Calculated properties

r2SCAN+rVV10 shifted to the HSE06 gap predicts that C18H17NO3S (#2) has a refractive index n at 46° from [010] (λ = 589 nm) of 1.58, an index of refraction at 589 nm for light polarized 39° from the c-axis of 2.06 and a principal refractive index at 589 nm (39° from a) of 2.40.